RPBE//rev-vdW-DF2 predicts that MoO2I2 on H-precovered Mo(110) (10.7 H/nm²) (slab area 1.12 × 10⁻¹⁴ cm² per cell) (remark: the same calculation in rev-vdW-DF2 missed its lab check on clean surfaces; it may split as it lands) has an adsorption energy (negative values indicate binding) of -2.39 eV and a shift in adsorption energy vs. the clean surface (positive if weaker) of 1.63 eV.

RPBE//rev-vdW-DF2 gives NiCp(NO) adsorbed on Ni/Si-terminated NiSi(111) precovered with 2.6 N(CH3)2 per nm² (slab area 1.16 × 10⁻¹⁴ cm² per cell) (remark: the same calculation in rev-vdW-DF2 missed its lab check on clean surfaces; the layer rearranges into a higher form than its reference, and a lower one may exist; an adsorbed state may be short-lived) an adsorption energy (negative values indicate binding) of 0.20 eV and a shift in adsorption energy vs. the clean surface (positive if weaker) of 1.52 eV.

r²SCAN+rVV10//rev-vdW-DF2 gives HCl on Si-terminated tetragonal WSi2(112) with 7.2 preadsorbed N atoms per nm² (slab area 1.24 × 10⁻¹⁴ cm² per cell) (remark: the same calculation in rev-vdW-DF2 missed its lab check on clean surfaces; the surface itself rearranges; an adsorbed state may be short-lived) an adsorption energy (negative values indicate binding) of -0.36 eV and a shift in adsorption energy vs. the clean surface (positive if weaker) of -0.07 eV.

r²SCAN+rVV10 gives dimethylaminosilane on a bare InAs(110) slab (coverage 0.64 × 10¹⁴ cm⁻², molecular state) (remark: this method missed its lab check) an E_ads (negative for stable adsorption) of -1.00 eV.

ωB97M-V//r²SCAN+rVV10 gives CF4 on GaN(0001) with 75% of top Ga sites capped by OH and 25% by H2O (coverage 0.95 × 10¹⁴ cm⁻², molecular state) (remark: not checked against measurements; the slab has an unscreened polarization field; the surface is metastable, as it has a lower form) an E_ads (negative for stable adsorption) of -0.21 eV.

ωB97M-V//r²SCAN+rVV10 predicts that EtSH adsorbed on hydroxylated α-Al2O3(0001), with 5.1 terminal OH and 5.1 bridging OH per nm² (coverage 0.73 × 10¹⁴ cm⁻², molecular state) (remark: not checked against measurements) has an E_ads (negative for stable adsorption) of -0.63 eV.

rev-vdW-DF2 gives Si2H6 on Si-terminated TaSi2(10-12) with 7.9 preadsorbed CH3 per nm² (slab area 1.53 × 10⁻¹⁴ cm² per cell) (remark: this method missed its lab check on clean surfaces; the surface itself rearranges; an adsorbed state may be short-lived; it may split as it lands; the layer has a lower arrangement that the search missed) an adsorption energy (negative values indicate binding) of -0.29 eV.

RPBE-D3//r²SCAN+rVV10 predicts that SiH2I2 adsorbed on H-terminated Si(110), with one H on each top Si atom (coverage 0.80 × 10¹⁴ cm⁻², molecular state) (remark: not checked against measurements) has an E_ads (negative for stable adsorption) of -0.38 eV.

r²SCAN+rVV10//rev-vdW-DF2 gives Si3H8 on Si-terminated CoSi2(111) with 3.6 preadsorbed CO per nm² (slab area 1.12 × 10⁻¹⁴ cm² per cell) (remark: the same calculation in rev-vdW-DF2 missed its lab check on clean surfaces) an adsorption energy (negative values indicate binding) of -0.47 eV and a shift in adsorption energy vs. the clean surface (positive if weaker) of 0.03 eV.

RPBE-D3//r²SCAN+rVV10 gives HNMe2 adsorbed on fluorinated bixbyite In2O3(111), with 10.1 F per nm² (coverage 0.56 × 10¹⁴ cm⁻², molecular state) (remark: not checked against measurements; one of several forms of this termination) an E_ads (negative for stable adsorption) of -1.50 eV.

rev-vdW-DF2//r²SCAN+rVV10 gives SF6 on hydroxyl-covered β-Ga2O3(010), terminal OH density 5.8 nm⁻², bridging OH density 5.8 nm⁻² (coverage 0.73 × 10¹⁴ cm⁻², molecular state) (remark: not checked against measurements) an E_ads (negative for stable adsorption) of -0.23 eV.

ωB97M-V//r²SCAN+rVV10 predicts that iPrOH adsorbed on bare hexagonal La2O3(0001) (coverage 0.83 × 10¹⁴ cm⁻², molecular state) has an E_ads (negative for stable adsorption) of -0.88 eV.

r²SCAN+rVV10//rev-vdW-DF2 gives Al(N(CH3)2)3 adsorbed on Al-terminated θ-CuAl2(001) precovered with 1.1 iPr-amd per nm² (1.83 nm² cell, iPr-amd: N,N'-diisopropylacetamidinate) (remark: the same calculation in rev-vdW-DF2 missed its lab check on clean surfaces; the surface itself rearranges) an adsorption energy (negative values indicate binding) of -2.88 eV and a shift in adsorption energy vs. the clean surface (positive if weaker) of 0.04 eV.

r²SCAN+rVV10//rev-vdW-DF2 predicts that RhCp(CO)2 adsorbed on Rh(100) (remark: the same calculation in rev-vdW-DF2 missed its lab check; an adsorbate's ring lies on the surface, and has nearly left its metal) has an adsorption energy (negative values indicate binding) of -4.75 eV and a formation energy taking Rh(s), CH4(g), H2O(g) and H2(g) as the reference states of 6.69 eV.

RPBE//rev-vdW-DF2 gives CH3/IrSi(011) (b < a < c setting, Si-terminated) with 5.1 F/nm² preadsorbed (slab area 1.57 × 10⁻¹⁴ cm² per cell) (remark: the same calculation in rev-vdW-DF2 missed its lab check on clean surfaces) an adsorption energy (negative values indicate binding) of -1.36 eV and a shift in adsorption energy vs. the clean surface (positive if weaker) of 0.94 eV.

r²SCAN+rVV10//rev-vdW-DF2 predicts that Ni(PF3)4_ad on the NiAl(110) facet terminated by both Al and Ni and already bearing CH3 at a surface density of 7.3 nm⁻² (slab area 1.64 × 10⁻¹⁴ cm² per cell) (remark: the same calculation in rev-vdW-DF2 missed its lab check on clean surfaces) has an adsorption energy (negative values indicate binding) of -0.68 eV and a shift in adsorption energy vs. the clean surface (positive if weaker) of -0.16 eV.

r²SCAN+rVV10//rev-vdW-DF2 gives Si3H8* on CsCl-structured RuSi(110), Ru/Si-terminated, precovered with 7.2 Cl nm⁻² (slab area 0.97 × 10⁻¹⁴ cm² per cell) (remark: the same calculation in rev-vdW-DF2 missed its lab check on clean surfaces; the surface itself rearranges; the layer rearranges into a higher form than its reference, and a lower one may exist; it may split as it lands) an adsorption energy (negative values indicate binding) of -2.23 eV.

r²SCAN+rVV10//rev-vdW-DF2 predicts that Si3H8 adsorbed on the Si-terminated (011) surface of MnP-type RhSi (axes b < a < c) with 7.6 Cl per nm² adsorbed beforehand (slab area 1.58 × 10⁻¹⁴ cm² per cell) (remark: the same calculation in rev-vdW-DF2 missed its lab check on clean surfaces; an adsorbed state may be short-lived) has an adsorption energy (negative values indicate binding) of -0.37 eV.

ωB97M-V//r²SCAN+rVV10 predicts that CH4 at the α-quartz SiO2(0001) surface, F density 9.7 per nm² (coverage 0.70 × 10¹⁴ cm⁻², molecular state) (remark: not checked against measurements) has an E_ads (negative for stable adsorption) of -0.13 eV.

rev-vdW-DF2 predicts that Ti(CH3)Cl3* on Si-terminated C54-TiSi2(111) precovered by I* at 5.9 nm⁻² (slab area 1.36 × 10⁻¹⁴ cm² per cell) (remark: this method missed its lab check on clean surfaces; an adsorbed state may be short-lived; the layer has a lower arrangement that the search missed) has an adsorption energy (negative values indicate binding) of -0.47 eV.

optB88-vdW//rev-vdW-DF2 predicts that Si2Cl6 adsorbed on Si-terminated tetragonal MoSi2(112) precovered with 3.0 (Cp) per nm² (slab area 1.65 × 10⁻¹⁴ cm² per cell) (remark: the same calculation in rev-vdW-DF2 missed its lab check on clean surfaces; the search may have missed a lower arrangement of the layer) has an adsorption energy (negative values indicate binding) of -0.85 eV.

rev-vdW-DF2 gives CpCo(CO)₂ adsorbed on clean Al(111) (coverage 0.91 × 10¹⁴ cm⁻², molecular state) (remark: the same calculation in r2SCAN+rVV10 missed its lab check; partly dissociated, with a bond stretched by over 18%) an E_ads (negative for stable adsorption) of -1.49 eV.

RPBE//rev-vdW-DF2 predicts that H2 adsorbed on Ru(0001) precovered with 11.8 F per nm² (1.02 nm² cell) (remark: the same calculation in rev-vdW-DF2 missed its lab check on clean surfaces) has an adsorption energy (negative values indicate binding) of 0.01 eV.

r²SCAN+rVV10//rev-vdW-DF2 predicts that H2O2 coadsorbed with EtCp on Ir(111) (EtCp preadsorbed at 1.9 nm⁻²) (slab area 1.61 × 10⁻¹⁴ cm² per cell) (remark: the same calculation in rev-vdW-DF2 missed its lab check on clean surfaces) has an adsorption energy (negative values indicate binding) of -0.89 eV.